Q: What does r2SCAN give for the Ni_Cu–S_Cu defect pair in copper (Cu) (Fm-3m) (supercell of 108 sites, pair distance 2.21 Å, ideal sites 2.53 Å apart, 4 shared host neighbours)?
A: The closest S-Cu contact is 2.44 Å and the off-centre shift of sulfur relative to its lattice site is 0.32 Å.